Formula	Space group	Theory	Result
HfZrCo	No. 70	DFT-r2SCAN	Hf-5d N(E$_F$) per eV per Hf atom 0.93; Zr-4d N(E$_F$) per eV per Zr atom 1.07; Co-3d N(E$_F$) per eV per Co atom 0.54
LaIrSbO	No. 129	DFT-r2SCAN	La-5d N(E$_F$) per eV per La atom 0.17; La-4f N(E$_F$) per eV per La atom 0.088; Ir-5d N(E$_F$) per eV per Ir atom 0.38; Sb-5s N(E$_F$) per eV per Sb atom 0.007; Sb-5p N(E$_F$) per eV per Sb atom 0.36; O-2p N(E$_F$) per eV per O atom 0.039
Y4GeSb2As	P2/m	r2SCAN+rVV10	As-4p N(E$_F$) per eV per As atom 0.13
NbV$_2$Ir	No. 131	DFT-r2SCAN	Nb-4d N(E$_F$) per eV per Nb atom 0.42; V-3d N(E$_F$) per eV per V atom 0.67; Ir-5d N(E$_F$) per eV per Ir atom 0.25
SrLaY$_2$Co	No. 123	DFT-r2SCAN	Sr-4d N(E$_F$) per eV per Sr atom 0.62; La-5d N(E$_F$) per eV per La atom 0.72; La-4f N(E$_F$) per eV per La atom 0.11; Y-4d N(E$_F$) per eV per Y atom 0.90; Co-3d N(E$_F$) per eV per Co atom 0.29
Y$_2$Ir$_3$Cu	No. 166	DFT-r2SCAN	Y-4d N(E$_F$) per eV per Y atom 0.46; Ir-5d N(E$_F$) per eV per Ir atom 0.77; Cu-3d N(E$_F$) per eV per Cu atom 0.28
Zr$_2$TiNi$_3$PdAs$_4$	No. 6	DFT-r2SCAN	Zr-4d N(E$_F$) per eV per Zr atom 0.26; Ti-3d N(E$_F$) per eV per Ti atom 0.56; Ni-3d N(E$_F$) per eV per Ni atom 0.20; Pd-4d N(E$_F$) per eV per Pd atom 0.085; As-4s N(E$_F$) per eV per As atom 0.006; As-4p N(E$_F$) per eV per As atom 0.071
Y$_2$CoAs	No. 38	DFT-r2SCAN	Y-4d N(E$_F$) per eV per Y atom 0.46; Co-3d N(E$_F$) per eV per Co atom 0.28; As-4s N(E$_F$) per eV per As atom 0.004; As-4p N(E$_F$) per eV per As atom 0.058
VMnRuGa	F-43m	DFT-r2SCAN	V-3d N(E$_F$) per eV per V atom 0.55; Mn-3d N(E$_F$) per eV per Mn atom 0.57; Ru-4d N(E$_F$) per eV per Ru atom 0.36; Ga-4s N(E$_F$) per eV per Ga atom 0.008; Ga-4p N(E$_F$) per eV per Ga atom 0.11
CoGe (cobalt monogermanide)	No. 191	DFT-r2SCAN	Co-3d N(E$_F$) per eV per Co atom 0.43; Ge-4s N(E$_F$) per eV per Ge atom 0.021; Ge-4p N(E$_F$) per eV per Ge atom 0.18
NbVW	No. 74	DFT-r2SCAN	Nb-4d N(E$_F$) per eV per Nb atom 0.33; V-3d N(E$_F$) per eV per V atom 0.60; W-5d N(E$_F$) per eV per W atom 0.28
Li$_2$MgRhO$_4$	No. 10	DFT-r2SCAN	Rh-4d N(E$_F$) per eV per Rh atom 1.73; O-2p N(E$_F$) per eV per O atom 0.36
MgAgZnAl	F-43m	DFT-r2SCAN	Ag-4d N(E$_F$) per eV per Ag atom 0.046; Zn-3d N(E$_F$) per eV per Zn atom 0.009; Al-3p N(E$_F$) per eV per Al atom 0.34
CeNiIn$_4$	No. 63	DFT-r2SCAN	Ce-5d N(E$_F$) per eV per Ce atom 0.49; Ce-4f N(E$_F$) per eV per Ce atom 0.45; Ni-3d N(E$_F$) per eV per Ni atom 0.33; In-5s N(E$_F$) per eV per In atom 0.048; In-5p N(E$_F$) per eV per In atom 0.22
Sr$_3$In$_5$	No. 63	DFT-r2SCAN	Sr-4d N(E$_F$) per eV per Sr atom 0.26; In-5s N(E$_F$) per eV per In atom 0.026; In-5p N(E$_F$) per eV per In atom 0.25
lacunar spinel GaTa$_4$Se$_8$	-	DFT-r2SCAN	Ga-4s N(E$_F$) per eV per Ga atom 0.010; Ga-4p N(E$_F$) per eV per Ga atom 0.11; Ta-5d N(E$_F$) per eV per Ta atom 1.46; Se-4p N(E$_F$) per eV per Se atom 0.11